| formula | case | theory | carbon-13 contact hyperfine coupling [MHz] | anisotropic ¹³C HFC A_aniso (A∥ = A_iso + 2A_aniso) [MHz] | Voronoi spin population of the atom [electrons] |
|---|---|---|---|---|---|
| 4H-SiC | Pd_Si center, 4H polytype, charge -1, spin 3/2, on the hexagonal site of Si, about C3v symmetry, nucleus: C with 4 Si at 1.88 to 1.89 Å, 4.77 Å from the atom with the most spin, mean of 3 alike | DD-PBE0 on HSE06 geometries | 5.35 | 0.97 | 0.026 |